Calculated properties

Si₀.₅Ge₀.₅(100)-(2×1) with one F per dimer atom, etch step (*Ge)(*GeF)(*Si)SiF + F(g) → (*GeF)(*Si)SiF2 + *Ge• (F• breaking the Si-Ge back bond, from the Si side), at a site where one Si atom starts bonded to F at 1.59, Si at 2.36, Ge at 2.39, Ge at 2.47 Å, 1.22 nm² cell
functional: r2SCAN+rVV10
remark: its electronic state is in doubt; one random arrangement of the alloy
length of the new Si-F bond in the product: 1.59 Å